Calculated properties

Task: estimate the mBJ result for Se replacing I (Se_I) in paraelectric antimony sulfoiodide (1 in 8).
Answer: net spin moment of the cell 1 μB and largest spin moment on one atom 0.542 μB

Task: estimate the PET-OMat-S (machine-learned potential) result for a neutral S vacancy (next to 1 As, 2 Cu and 1 Pt) in PtCuAsS2 (Cmc21) (30-atom cell, from the pure elements).
Answer: defect formation energy 1.62 eV